DFT results

crystal & symmetry & case & theory & remark & result \\
\hline
Pd2Si & P-62m & Au migration by the vacancy mechanism, on Pd's site, paired with a vacancy of Pd & RPBE on r2SCAN geometries & the same calculation in r2SCAN missed its lab check & activation energy of diffusion at a fixed vacancy concentration 0.91 eV \\
Ru(10-10) with its terrace covered by 6.5 Cl per nm² & - & etch step *RuO2Cl + *Cl → RuO2Cl2(g) (the Ru is an adatom, and takes Cl from the terrace), 0.92 nm² cell & r2SCAN+rVV10 & r2SCAN+rVV10's magnetism here may be an artefact & zero-point correction to the reaction energy (to the separated products) -0.04 eV \\